vdW-DF-cx run on ScCoP (Pnma, orthorhombic), (010)-oriented surface, 9.3 Å thick film finished: work function Φ = 4.05 eV
LDA run on Mg2Ga2Al3 (C2/m, monoclinic), (100)-oriented surface, 9.5 Å thick film finished: work function Φ = 4.16 eV
GGA-PBEsol run on Mg4CuIn (C2/c, monoclinic), (100)-oriented surface, 7.6 Å thick film finished: work function Φ = 3.55 eV
r²SCAN run on Ni2AuZn, (100)-oriented film, ~8 Å thick, indexed on the ordered crystal's axes, outermost Au replaced by Pt (remark: doubtful: the cells may be in different spin or electronic states, so their differences needn't come from the stated change) finished: work function Φ = 4.96 eV
MS2 run on GeTe (germanium monotelluride), (100)-oriented film, thickness ~12 Å, Cd replacing the outermost Ge atoms finished: work function Φ = 4.63 eV
r²SCAN run on HfZrCTe (P-3m1, trigonal), (11-20)-oriented surface, 3.5 Å thick film finished: work function Φ = 3.90 eV
GGA-PBEsol run on Mg3Y3PtPd2 (P-62m), (10-10) surface, 19.0 Å film finished: work function Φ = 3.19 eV
optPBE-vdW run on Zr2NiP2 (P63/mmc), (10-10) surface, 13.0 Å film finished: work function Φ = 3.99 eV
HSE run on TaCo2B4 (Immm, orthorhombic), (001)-oriented surface, 6.2 Å thick film finished: work function Φ = 5.29 eV
r²SCAN run on HfTiCu, (110) film, about 11 Å thick, with Pd for the outermost Cu (remark: doubtful) finished: work function Φ = 4.09 eV
GGA-PBEsol run on HfPd8Al2 (Immm, orthorhombic), (001)-oriented surface, 12.2 Å thick film finished: work function Φ = 4.79 eV
HSE run on Ca2Cu3O5 (Cmmm, orthorhombic), (100)-oriented surface, 5.8 Å thick film finished: work function Φ = 4.35 eV